Relaxed structures from a DFT study of Ge on Si's site near the interface of SiO2 on Si0.5Ge0.5(001) strained to Si

They can include metastable forms and reference structures, such as a clean host or a free molecule. Learned potentials proposed many of the starting structures, and made any amorphous part.

A periodic cell (Ge45H6O69Si88, charge -2), relaxed in r2SCAN:
208
Lattice="10.8886 0 0 0 10.8886 0 0.5626 0.159 30.5215" pbc="T T T"
O 2.863 8.169 0.117
O 8.384 2.673 0.248
Si 1.693 7.103 0.61
Si 3.93 9.325 0.645
Si 1.328 1.253 0.747
Si 4.391 4.153 0.667
Si 7.286 1.556 0.782
Si 7.499 7.363 0.789
Si 9.126 9.11 0.767
Si 9.442 3.787 0.868
Si 2.79 5.404 1.881
Si 8.309 5.496 2.007
Ge 0.133 8.248 1.975
Ge 5.614 8.243 1.959
Si 2.815 10.878 2.021
Ge 5.724 2.809 2.068
Si 8.272 10.822 2.127
Ge 0.101 2.639 2.198
Ge 4.198 6.773 3.323
Ge 4.218 1.393 3.378
Si 1.537 4.086 3.408
Ge 9.71 6.798 3.44
Si 1.494 9.554 3.445
Si 7.032 4.165 3.489
Si 6.881 9.557 3.497
Ge 9.607 1.268 3.58
Si 2.887 2.774 4.794
Ge 5.56 5.432 4.841
Si 2.873 8.181 4.751
Si 8.304 8.202 4.791
Si 8.318 2.777 4.867
Ge 0.169 5.391 4.862
Ge 0.145 10.805 4.939
Ge 5.533 10.891 4.885
Ge 1.558 1.382 6.234
Si 4.194 4.081 6.244
Ge 1.577 6.811 6.224
Ge 6.99 6.826 6.232
Si 4.152 9.502 6.231
Ge 6.973 1.392 6.259
Si 9.664 4.061 6.274
Si 9.606 9.479 6.278
Si 2.869 5.408 7.641
Si 8.298 5.397 7.618
Ge 0.149 8.171 7.638
Ge 5.58 8.213 7.634
Si 2.839 10.84 7.629
Si 8.287 10.852 7.64
Ge 0.162 2.744 7.669
Ge 5.585 2.775 7.656
Ge 4.18 1.351 9.017
Ge 9.643 6.764 9.029
Si 1.518 9.519 9.048
Ge 9.629 1.342 9.064
Si 1.558 4.073 9.058
Si 6.995 4.086 9.057
Ge 4.2 6.802 9.06
Si 6.959 9.54 9.055
Si 2.892 2.742 10.446
Ge 11.038 5.373 10.446
Si 2.857 8.207 10.445
Si 8.305 8.17 10.392
Ge 5.557 10.874 10.438
Si 8.308 2.753 10.465
Ge 5.609 5.403 10.464
Ge 11.026 10.827 10.472
Ge 1.573 1.34 11.847
Ge 1.556 6.763 11.839
Si 9.604 9.466 11.821
Si 4.168 9.562 11.845
Ge 6.929 1.385 11.868
Si 4.23 4.058 11.863
Si 9.667 4.056 11.875
Ge 7.018 6.801 11.861
Ge 11.081 2.726 13.246
Si 2.918 5.392 13.241
Ge 10.975 8.108 13.201
Ge 5.592 8.242 13.184
Si 8.23 10.786 13.17
Si 8.346 5.398 13.273
Si 2.871 10.868 13.312
Ge 5.57 2.781 13.363
Ge 9.618 1.237 14.492
Si 1.605 4.064 14.644
Ge 4.268 6.845 14.613
Si 1.474 9.43 14.554
Si 7.033 4.13 14.73
Ge 9.648 6.766 14.748
Si 6.921 9.528 14.666
Ge 4.172 1.385 14.817
Si 10.938 10.696 15.844
Si 8.386 2.647 15.954
Si 2.815 8.162 15.971
Ge 11.145 5.381 16.079
Ge 5.82 5.686 16.09
Si 8.271 8.222 16.065
Si 3.03 2.986 16.206
Ge 5.632 10.883 16.169
O 1.083 0.845 16.59
Si 10.093 3.599 17.224
Si 4.242 4.59 17.34
Si 9.443 9.734 17.349
Si 7.337 1.15 17.41
Si 1.848 6.565 17.39
Si 4.007 9.589 17.361
Si 0.811 1.99 17.698
O 2.308 2.632 17.704
Ge 6.96 7.134 17.746
O 3.088 5.624 17.926
O 8.436 10.919 17.923
H 3.11 10.525 18.1
O 5.038 3.959 18.626
H 9.68 3.977 18.589
O 6.829 1.982 18.735
O 1.13 7.183 18.727
O 10.008 8.942 18.686
Si 5.381 8.511 18.863
O 11.229 1.219 19.049
Si 6.346 3.388 19.37
O 7.575 4.453 19.434
Si 10.649 7.651 19.431
O 9.611 6.394 19.477
Si 8.024 6.014 19.64
O 6.093 9.778 19.686
O 4.767 7.538 20.053
Si 10.943 1.247 20.626
O 5.875 3.107 20.881
O 11.037 8.126 20.936
O 9.357 1.227 21.018
O 0.705 2.6 21.19
O 7.753 6.322 21.239
Ge 5.626 10.431 21.228
O 0.694 10.772 21.244
O 4.5 0.859 21.253
O 3.277 3.115 21.495
Si 4.698 2.403 21.719
Si 4.553 7.636 21.653
Si 10.906 9.436 21.867
O 7.04 0.196 21.973
O 1.51 4.978 21.992
O 3.025 7.226 21.988
Si 8.627 0.305 22.142
Si 1.791 3.368 22.088
O 4.87 9.155 22.148
O 9.319 9.727 22.088
O 5.518 6.635 22.473
Si 7.027 6.098 22.672
Si 2.31 6.078 22.866
O 7.012 4.539 23.137
O 5.186 2.55 23.261
O 0.737 9.176 23.283
O 8.865 0.948 23.603
O 1.597 2.775 23.578
O 3.462 5.245 23.642
O 7.709 6.953 23.875
O 1.362 6.735 23.988
Si 6.212 3.493 24.092
H 2.026 3.199 24.328
Si 0.649 8.098 24.477
O 10.009 7.75 24.781
O 7.218 2.534 24.913
Si 8.131 1.2 25.015
O 5.36 4.361 25.163
Si 3.936 5.116 25.172
Si 8.573 7.211 25.222
O 7.222 10.792 25.417
O 2.768 4.205 25.838
O 4.066 6.577 25.833
O 1.337 8.69 25.792
O 8.728 5.81 26.034
O 9.319 1.457 26.075
O 7.938 8.353 26.188
O 5.432 8.851 26.219
Si 6.884 9.564 26.435
H 2.85 10.623 26.385
O 0.772 2.698 26.682
Si 4.549 7.675 26.927
Si 2.147 9.469 26.957
Si 2.049 3.576 27.147
Si 10.171 2.252 27.188
O 9.375 3.631 27.516
Si 8.984 5.209 27.523
O 3.241 8.403 27.546
O 3.14 2.632 27.867
O 5.297 4.182 27.93
O 6.923 10.198 27.926
O 5.42 6.86 28.029
O 1.634 4.798 28.102
O 1.109 9.99 28.078
O 10.204 6.058 28.198
O 5.401 1.474 28.254
O 7.61 5.378 28.346
O 10.372 1.208 28.409
Si 4.593 2.843 28.547
Si 6.026 5.473 28.624
Si 6.172 0.254 29.018
Si 0.593 5.556 29.085
Si 11.034 10.783 29.117
O 9.922 9.758 29.698
O 1.416 6.749 29.791
O 5.106 10.229 29.824
H 7.747 7.289 29.88
O 7.26 0.947 29.975
O 4.454 3.143 30.126
O 10.907 4.485 30.13
O 5.748 5.404 30.218
H 2.453 2.304 30.254
O 0.968 0.35 30.416

A periodic cell (Ge45H6O69Si88, charge -1, net moment 1 μB), relaxed in r2SCAN:
208
Lattice="10.8886 0 0 0 10.8886 0 0.5626 0.159 30.5215" pbc="T T T"
O 2.864 8.165 0.129
O 8.382 2.671 0.253
Si 1.693 7.094 0.601
Si 3.935 9.322 0.637
Si 1.325 1.245 0.735
Si 4.395 4.152 0.654
Si 7.285 1.548 0.773
Si 7.501 7.354 0.778
Si 9.133 9.106 0.76
Si 9.447 3.785 0.855
Si 2.795 5.4 1.879
Si 8.313 5.495 2.005
Ge 0.137 8.238 1.973
Ge 5.619 8.235 1.953
Si 2.817 10.877 2.017
Ge 5.724 2.804 2.061
Si 8.276 10.822 2.125
Ge 0.106 2.638 2.191
Ge 4.203 6.769 3.318
Ge 4.221 1.391 3.373
Si 1.537 4.086 3.406
Ge 9.713 6.794 3.438
Si 1.494 9.553 3.441
Si 7.028 4.162 3.483
Si 6.881 9.555 3.494
Ge 9.615 1.266 3.571
Si 2.876 8.178 4.75
Si 2.889 2.77 4.794
Ge 5.56 5.432 4.839
Si 8.306 8.197 4.795
Si 8.321 2.77 4.863
Ge 0.172 5.393 4.861
Ge 0.147 10.807 4.936
Ge 5.534 10.894 4.881
Ge 1.556 1.381 6.232
Si 4.196 4.082 6.243
Ge 1.576 6.813 6.223
Ge 6.984 6.824 6.23
Si 4.155 9.506 6.228
Ge 6.971 1.393 6.257
Si 9.665 4.062 6.269
Si 9.61 9.481 6.277
Si 2.872 5.414 7.644
Si 8.301 5.401 7.621
Ge 0.151 8.17 7.642
Ge 5.58 8.213 7.635
Si 2.841 10.845 7.63
Si 8.29 10.857 7.644
Ge 0.163 2.742 7.669
Ge 5.587 2.774 7.659
Ge 4.182 1.354 9.017
Ge 9.648 6.764 9.032
Si 1.516 9.523 9.049
Ge 9.634 1.344 9.066
Si 1.556 4.076 9.058
Si 6.992 4.09 9.061
Ge 4.204 6.804 9.061
Si 6.957 9.543 9.055
Si 2.892 2.743 10.447
Si 2.858 8.207 10.449
Si 8.305 8.169 10.394
Ge 5.556 10.881 10.442
Si 8.309 2.753 10.469
Ge 5.609 5.41 10.469
Ge 11.038 5.376 10.45
Ge 11.027 10.834 10.476
Ge 1.551 6.77 11.842
Si 9.603 9.472 11.821
Ge 1.57 1.348 11.852
Ge 6.924 1.391 11.871
Si 4.228 4.064 11.867
Si 9.668 4.06 11.88
Ge 7.015 6.807 11.866
Si 4.171 9.566 11.851
Si 2.916 5.402 13.25
Ge 10.97 8.11 13.206
Ge 5.591 8.242 13.193
Si 8.227 10.793 13.172
Ge 11.077 2.725 13.257
Si 8.347 5.405 13.28
Si 2.871 10.877 13.319
Ge 5.568 2.784 13.367
Ge 9.613 1.24 14.498
Ge 4.271 6.847 14.62
Si 1.471 9.433 14.555
Si 1.601 4.069 14.651
Si 7.029 4.134 14.733
Si 6.919 9.531 14.669
Ge 4.176 1.387 14.821
Ge 9.649 6.771 14.754
Si 10.94 10.705 15.851
Si 8.383 2.651 15.961
Si 2.814 8.165 15.975
Ge 11.141 5.383 16.088
Ge 5.821 5.689 16.1
Si 8.27 8.224 16.073
Si 3.028 2.986 16.214
Ge 5.628 10.883 16.176
O 1.086 0.862 16.58
Si 10.091 3.602 17.234
Si 4.243 4.59 17.349
Si 7.332 1.154 17.417
Si 1.845 6.57 17.397
Si 4.001 9.593 17.368
Si 9.446 9.738 17.358
Si 0.81 1.992 17.705
O 2.306 2.639 17.708
Ge 6.957 7.142 17.755
O 3.086 5.625 17.919
O 8.434 10.923 17.916
H 3.096 10.535 18.087
O 5.037 3.959 18.63
H 9.672 3.982 18.596
O 6.826 1.985 18.737
O 1.13 7.189 18.729
O 10.011 8.945 18.687
Si 5.376 8.518 18.873
O 11.222 1.207 19.042
Si 6.345 3.391 19.379
O 7.573 4.457 19.427
Si 10.649 7.655 19.44
O 9.611 6.398 19.473
Si 8.027 6.015 19.647
O 6.087 9.787 19.685
O 4.764 7.539 20.052
Si 10.945 1.245 20.625
O 5.877 3.109 20.887
O 11.038 8.129 20.941
O 9.361 1.227 21.017
O 0.712 2.604 21.167
O 7.754 6.323 21.239
Ge 5.628 10.433 21.236
O 0.7 10.773 21.243
O 4.502 0.861 21.253
O 3.28 3.118 21.495
Si 4.698 2.404 21.726
Si 4.551 7.635 21.656
Si 10.912 9.44 21.875
O 7.044 0.197 21.972
O 1.51 4.98 21.983
O 3.023 7.228 21.986
Si 8.631 0.308 22.146
Si 1.79 3.37 22.079
O 4.874 9.152 22.148
O 9.325 9.731 22.094
O 5.517 6.628 22.466
Si 7.025 6.095 22.674
Si 2.308 6.077 22.863
O 7.015 4.536 23.135
O 5.188 2.549 23.267
O 0.746 9.178 23.288
O 8.867 0.955 23.605
O 1.584 2.773 23.565
O 3.46 5.243 23.637
O 7.703 6.953 23.875
O 1.36 6.732 23.986
Si 6.215 3.493 24.095
H 2.019 3.188 24.317
Si 0.649 8.094 24.477
O 10.007 7.749 24.771
O 7.218 2.536 24.92
Si 8.129 1.2 25.017
O 5.362 4.366 25.163
Si 3.935 5.114 25.166
Si 8.573 7.21 25.218
O 7.219 10.79 25.412
O 2.771 4.194 25.831
O 4.058 6.573 25.834
O 1.331 8.678 25.8
O 8.731 5.808 26.031
O 9.314 1.448 26.084
O 7.94 8.35 26.187
O 5.432 8.847 26.212
Si 6.884 9.559 26.426
H 2.841 10.621 26.381
O 0.771 2.691 26.679
Si 4.546 7.673 26.922
Si 2.146 9.464 26.954
Si 2.049 3.569 27.137
Si 10.171 2.248 27.187
O 9.379 3.629 27.52
Si 8.984 5.206 27.517
O 3.243 8.405 27.548
O 3.136 2.628 27.868
O 5.296 4.179 27.929
O 6.922 10.192 27.921
O 5.418 6.86 28.027
O 1.635 4.795 28.092
O 1.112 9.984 28.084
O 10.2 6.056 28.201
O 5.403 1.473 28.257
O 7.611 5.376 28.344
O 10.375 1.21 28.416
Si 4.59 2.841 28.541
Si 6.026 5.472 28.614
Si 6.173 0.248 29.008
Si 0.594 5.551 29.072
Si 11.033 10.778 29.112
O 9.919 9.754 29.698
O 1.418 6.741 29.788
O 5.108 10.226 29.822
H 7.757 7.283 29.868
O 7.263 0.933 29.974
O 4.449 3.141 30.124
O 10.916 4.481 30.127
H 2.449 2.291 30.239
O 5.752 5.403 30.213
O 0.96 0.334 30.425

A periodic cell (Ge45H6O69Si88), relaxed in r2SCAN:
208
Lattice="10.8886 0 0 0 10.8886 0 0.5626 0.159 30.5215" pbc="T T T"
O 2.865 8.16 0.138
O 8.38 2.668 0.257
Si 4.396 4.149 0.639
Si 1.692 7.086 0.591
Si 3.938 9.32 0.628
Si 1.32 1.237 0.722
Si 7.283 1.542 0.763
Si 9.449 3.783 0.842
Si 7.502 7.347 0.764
Si 9.137 9.101 0.752
Si 2.799 5.397 1.875
Ge 5.622 8.229 1.946
Si 8.314 5.494 2.001
Ge 0.139 8.231 1.968
Si 2.817 10.876 2.011
Ge 5.722 2.799 2.051
Si 8.279 10.821 2.12
Ge 0.11 2.639 2.181
Ge 4.207 6.765 3.311
Ge 4.223 1.388 3.365
Si 1.536 4.085 3.403
Ge 9.716 6.79 3.433
Si 1.493 9.551 3.435
Si 7.024 4.158 3.477
Si 6.88 9.552 3.488
Ge 9.623 1.264 3.56
Si 2.879 8.174 4.748
Si 2.892 2.765 4.794
Ge 5.559 5.433 4.835
Si 8.309 8.191 4.797
Si 8.325 2.763 4.859
Ge 0.174 5.397 4.858
Ge 0.148 10.809 4.932
Ge 5.535 10.897 4.876
Ge 1.553 1.381 6.228
Si 4.199 4.083 6.241
Ge 1.573 6.816 6.22
Ge 6.978 6.822 6.226
Si 4.158 9.509 6.223
Ge 6.968 1.393 6.252
Si 9.667 4.065 6.262
Si 9.615 9.483 6.276
Si 2.874 5.421 7.647
Si 8.304 5.406 7.624
Ge 0.153 8.169 7.646
Ge 5.581 8.211 7.637
Si 2.843 10.852 7.631
Si 8.294 10.864 7.648
Ge 0.164 2.741 7.669
Ge 5.589 2.772 7.661
Ge 4.185 1.356 9.019
Ge 9.654 6.764 9.035
Ge 9.64 1.346 9.069
Si 1.553 4.079 9.058
Si 6.989 4.094 9.064
Ge 4.21 6.806 9.063
Si 1.515 9.527 9.051
Si 6.954 9.546 9.056
Si 8.306 8.168 10.399
Ge 5.557 10.889 10.45
Si 2.892 2.743 10.451
Si 8.311 2.752 10.475
Ge 5.609 5.417 10.477
Ge 11.039 5.38 10.457
Si 2.86 8.207 10.454
Ge 11.03 10.842 10.482
Ge 1.546 6.777 11.848
Si 9.603 9.478 11.822
Ge 1.568 1.356 11.86
Ge 6.92 1.398 11.876
Si 4.228 4.069 11.871
Si 9.67 4.063 11.886
Ge 7.013 6.813 11.873
Si 4.176 9.569 11.859
Ge 10.967 8.113 13.213
Ge 5.591 8.243 13.203
Si 8.226 10.801 13.177
Ge 11.075 2.726 13.27
Si 2.916 5.411 13.258
Si 8.35 5.413 13.289
Si 2.873 10.885 13.326
Ge 5.567 2.788 13.374
Ge 9.611 1.243 14.506
Ge 4.274 6.849 14.629
Si 1.47 9.437 14.559
Si 1.599 4.074 14.659
Si 7.028 4.138 14.739
Si 6.92 9.535 14.675
Ge 4.18 1.39 14.828
Ge 9.651 6.775 14.763
Si 10.943 10.713 15.86
Si 8.381 2.655 15.969
Si 2.813 8.167 15.98
Ge 11.139 5.385 16.098
Ge 5.822 5.694 16.112
Si 8.271 8.229 16.082
Si 3.029 2.988 16.223
Ge 5.627 10.883 16.183
O 1.091 0.879 16.569
Si 10.089 3.604 17.245
Si 7.329 1.158 17.425
Si 4.244 4.59 17.36
Si 1.843 6.574 17.406
Si 3.998 9.596 17.375
Si 9.45 9.743 17.369
Si 0.81 1.994 17.713
O 2.304 2.644 17.713
Ge 6.959 7.148 17.765
O 3.084 5.627 17.916
O 8.433 10.926 17.913
H 3.087 10.544 18.077
O 5.038 3.962 18.637
H 9.669 3.989 18.604
O 6.823 1.99 18.738
O 1.131 7.196 18.732
O 10.014 8.947 18.691
Si 5.373 8.524 18.881
O 11.215 1.192 19.034
Si 6.346 3.394 19.39
O 7.573 4.461 19.422
O 9.613 6.401 19.469
Si 10.651 7.658 19.451
Si 8.032 6.015 19.656
O 6.081 9.795 19.684
O 4.76 7.539 20.05
Si 10.948 1.242 20.624
O 5.881 3.109 20.895
O 11.038 8.131 20.948
O 9.366 1.229 21.017
O 0.723 2.607 21.14
O 7.758 6.322 21.243
Ge 5.63 10.435 21.244
O 0.706 10.773 21.242
O 4.504 0.862 21.256
O 3.285 3.122 21.491
Si 4.699 2.404 21.732
Si 4.55 7.632 21.657
Si 10.918 9.444 21.883
O 7.05 0.199 21.969
O 1.511 4.981 21.971
O 3.021 7.23 21.985
Si 8.636 0.312 22.149
Si 1.79 3.372 22.067
O 4.882 9.148 22.149
O 9.331 9.736 22.101
O 5.515 6.617 22.456
Si 7.023 6.09 22.677
Si 2.305 6.076 22.858
O 7.018 4.531 23.136
O 5.188 2.547 23.272
O 0.754 9.18 23.294
O 1.573 2.769 23.548
O 8.866 0.963 23.607
O 3.457 5.242 23.631
O 7.692 6.952 23.878
O 1.357 6.728 23.982
Si 6.216 3.492 24.099
H 2.011 3.176 24.303
Si 0.646 8.089 24.476
O 10.001 7.748 24.759
O 7.216 2.536 24.929
Si 8.126 1.2 25.018
O 5.363 4.372 25.162
Si 3.932 5.112 25.16
Si 8.572 7.207 25.214
O 7.218 10.786 25.408
O 2.772 4.187 25.825
O 4.05 6.571 25.834
O 1.321 8.662 25.809
O 8.732 5.805 26.027
O 9.308 1.44 26.092
O 7.941 8.345 26.189
O 5.431 8.843 26.208
Si 6.883 9.554 26.418
H 2.829 10.617 26.373
O 0.769 2.685 26.676
Si 4.543 7.671 26.916
Si 2.142 9.458 26.95
Si 2.048 3.564 27.127
Si 10.169 2.245 27.186
O 9.381 3.627 27.525
Si 8.982 5.203 27.511
O 3.245 8.406 27.55
O 3.131 2.624 27.867
O 5.294 4.175 27.928
O 6.922 10.186 27.917
O 5.414 6.858 28.026
O 1.635 4.79 28.084
O 1.114 9.977 28.09
O 10.196 6.055 28.203
O 5.403 1.472 28.257
O 7.611 5.375 28.343
O 10.378 1.211 28.422
Si 4.587 2.838 28.533
Si 6.026 5.471 28.604
Si 6.173 0.243 28.996
Si 0.595 5.547 29.059
Si 11.031 10.774 29.107
O 9.913 9.75 29.696
O 1.418 6.735 29.784
O 5.109 10.224 29.82
H 7.762 7.278 29.856
O 7.263 0.921 29.973
O 4.443 3.137 30.121
O 10.924 4.479 30.125
H 2.445 2.277 30.223
O 5.754 5.401 30.209
O 0.949 0.318 30.435

A periodic cell (Ge45H6O69Si88), relaxed in r2SCAN:
208
Lattice="10.8886 0 0 0 10.8886 0 0.5626 0.159 30.5215" pbc="T T T"
O 2.874 8.141 0.146
O 8.386 2.647 0.253
Si 4.412 4.11 0.634
Si 1.71 7.058 0.593
Si 3.947 9.303 0.627
Si 1.323 1.218 0.704
Si 9.151 9.072 0.748
Si 7.296 1.515 0.759
Si 7.505 7.326 0.756
Si 9.457 3.753 0.855
Si 2.812 5.367 1.868
Ge 5.628 8.21 1.942
Si 8.316 5.476 1.994
Ge 0.149 8.206 1.964
Si 2.82 10.865 2.001
Ge 5.733 2.772 2.053
Si 8.289 10.797 2.114
Ge 0.106 2.597 2.188
Ge 4.206 6.75 3.303
Ge 4.218 1.377 3.361
Si 1.532 4.066 3.391
Ge 9.711 6.779 3.428
Si 1.49 9.543 3.424
Si 7.021 4.148 3.472
Si 6.88 9.541 3.481
Ge 9.613 1.244 3.569
Si 2.874 8.167 4.734
Si 2.888 2.759 4.788
Ge 0.171 5.385 4.847
Ge 5.556 5.426 4.829
Si 8.305 8.185 4.793
Si 8.319 2.757 4.856
Ge 0.146 10.796 4.931
Ge 5.532 10.889 4.867
Ge 1.54 1.383 6.22
Ge 6.954 1.395 6.244
Si 4.188 4.086 6.236
Ge 1.562 6.816 6.207
Ge 6.966 6.825 6.22
Si 4.146 9.508 6.21
Si 9.658 4.066 6.255
Si 9.604 9.482 6.273
Si 2.862 5.43 7.638
Si 8.293 5.412 7.613
Ge 0.143 8.169 7.638
Ge 5.564 8.218 7.626
Si 2.83 10.857 7.618
Si 8.281 10.872 7.64
Ge 0.154 2.748 7.662
Ge 5.577 2.777 7.654
Ge 4.162 1.37 9.005
Si 1.533 4.098 9.05
Ge 9.635 6.776 9.025
Si 1.499 9.539 9.039
Si 6.927 9.564 9.043
Ge 9.621 1.363 9.06
Si 6.973 4.108 9.053
Ge 4.19 6.821 9.057
Si 2.875 2.764 10.436
Si 2.841 8.227 10.448
Si 8.279 8.186 10.376
Ge 5.531 10.913 10.44
Si 8.294 2.775 10.467
Ge 5.593 5.434 10.465
Ge 11.018 5.4 10.452
Ge 11.013 10.859 10.465
Ge 1.543 1.384 11.84
Ge 1.514 6.81 11.842
Si 9.563 9.51 11.791
Ge 6.885 1.438 11.862
Si 4.204 4.096 11.858
Si 9.645 4.091 11.885
Ge 6.991 6.84 11.857
Si 4.151 9.596 11.853
Si 8.185 10.834 13.146
Si 2.89 5.439 13.239
Ge 10.912 8.151 13.189
Ge 5.574 8.271 13.189
Ge 11.052 2.748 13.257
Si 8.322 5.451 13.285
Si 2.845 10.925 13.311
Ge 5.55 2.839 13.377
Ge 9.554 1.284 14.475
Si 1.402 9.494 14.517
Si 1.58 4.099 14.637
Ge 4.245 6.882 14.604
Si 6.906 9.565 14.658
Ge 4.166 1.428 14.815
Si 7 4.21 14.761
Ge 9.62 6.812 14.764
Si 10.893 10.784 15.839
Si 2.754 8.212 15.891
Si 8.375 2.718 15.961
Ge 11.128 5.422 16.071
Si 8.264 8.294 16.091
Si 3.02 3.037 16.206
Ge 5.785 5.789 16.15
Ge 5.629 10.911 16.165
O 0.997 1.039 16.463
Si 3.786 9.819 17.201
Si 10.067 3.677 17.262
Si 7.312 1.222 17.398
Si 4.212 4.649 17.372
Si 1.818 6.636 17.367
Si 9.436 9.812 17.386
H 2.862 10.919 17.532
Si 0.787 2.064 17.701
O 2.292 2.692 17.692
Ge 6.939 7.284 17.822
O 3.049 5.693 17.904
O 8.38 10.969 17.928
H 9.62 4.092 18.599
O 4.063 9.063 18.64
O 6.774 2.049 18.695
O 4.979 4.008 18.657
O 1.068 7.249 18.668
O 9.969 9.008 18.715
O 0.362 1.181 18.989
Si 5.464 8.549 19.259
Si 6.308 3.444 19.381
O 7.523 4.53 19.368
Si 10.623 7.706 19.445
O 9.568 6.462 19.495
Si 7.99 6.063 19.692
O 5.13 7.389 20.353
Si 11.022 1.251 20.593
O 5.905 3.135 20.893
O 11.086 8.151 20.926
O 9.447 1.262 20.992
Ge 5.675 10.301 21.013
O 0.815 2.624 21.061
O 4.599 0.807 21.158
O 0.773 10.784 21.224
O 7.72 6.286 21.287
O 3.356 3.04 21.563
O 7.117 0.159 21.668
Si 4.78 2.313 21.72
O 1.627 4.993 21.896
Si 4.72 7.636 21.921
Si 10.967 9.462 21.867
Si 1.851 3.373 22.041
Si 8.649 0.314 22.053
O 3.161 7.242 22.088
O 9.383 9.755 22.058
O 5.014 9.186 22.264
Si 7.134 6.056 22.79
O 5.633 6.655 22.82
Si 2.369 6.062 22.856
O 7.104 4.488 23.213
O 5.313 2.445 23.252
O 0.767 9.175 23.286
O 8.765 0.954 23.53
O 1.503 2.821 23.519
O 3.469 5.185 23.652
O 1.365 6.709 23.938
O 7.99 6.903 23.869
Si 6.267 3.424 24.122
H 1.953 3.188 24.287
Si 0.756 8.101 24.486
Si 8.143 1.148 24.999
O 7.24 2.49 25.011
O 10.163 7.795 24.999
O 5.372 4.289 25.162
Si 3.96 5.056 25.173
Si 8.717 7.183 25.284
O 7.268 10.721 25.414
O 1.592 8.71 25.708
O 2.791 4.145 25.84
O 4.087 6.508 25.858
O 9.383 1.378 26.014
O 8.812 5.756 26.06
O 7.973 8.281 26.221
O 5.469 8.787 26.203
Si 6.92 9.496 26.424
H 2.98 10.643 26.554
O 0.811 2.623 26.667
Si 4.596 7.614 26.926
Si 2.261 9.44 26.982
Si 10.207 2.172 27.145
Si 2.079 3.506 27.135
O 9.419 3.547 27.516
Si 9.029 5.125 27.531
O 3.317 8.35 27.599
O 3.164 2.564 27.869
O 5.318 4.133 27.928
O 6.944 10.134 27.923
O 5.489 6.81 28.025
O 1.666 4.719 28.111
O 1.124 9.877 28.058
O 5.442 1.434 28.248
O 10.228 5.982 28.238
O 10.397 1.127 28.375
O 7.654 5.286 28.361
Si 4.618 2.792 28.53
Si 6.07 5.415 28.607
Si 6.198 0.202 28.993
Si 0.634 5.489 29.081
Si 11.065 10.708 29.073
O 9.944 9.706 29.693
O 1.451 6.694 29.785
H 7.762 7.26 29.847
O 5.121 10.2 29.818
O 7.284 0.88 29.976
O 4.47 3.09 30.119
H 2.438 2.302 30.239
O 10.97 4.435 30.163
O 5.782 5.356 30.21
O 1.005 0.284 30.379
